I-42d ZnSnSb2(100) on I-42d CdSnAs2(100), fit 3 | r²SCAN+rVV10 (remark: not checked against measurements) | VBO (ZnSnSb2 − CdSnAs2) 0.60 eV | CBO (ZnSnSb2 − CdSnAs2) 0.65 eV
Co(111) (Fm-3m) deposited on In2Ge2O7(010) (C2/m) | r²SCAN+rVV10 with HSE06 band edges (remark: this method failed a lab check: a barrier's change between two metals on one substrate) | Ec − EF at the interface 0.45 eV | EF − Ev at the interface 3.43 eV